- Ge(TeO3)2 in P2_1/c: r²SCAN density 5.10 g/cm³, energy above competing phases -13 meV/atom, cohesive energy 4.15 eV/atom
- trigonal TiTe2 (0001)/cubic YPtSb (110) Schottky contact: r2SCAN+rVV10 with HSE06 band edges (remark: this method failed a lab check: a barrier's change between two metals on one substrate) electron barrier 0.754 eV, hole barrier -0.112 eV
- monolayer GaSe on TaC(100): r2SCAN+rVV10 with HSE06 band edges (remark: this method failed a lab check: a barrier's change between two contacts, against spectra) electron barrier 0.392 eV, hole barrier 2.60 eV
- tetragonal ZrO2 (100) on top of cubic BP (110): r2SCAN+rVV10 work of separation 1.32 J/m², shortest distance across 1.39 Å, interface dipole -1.64 eV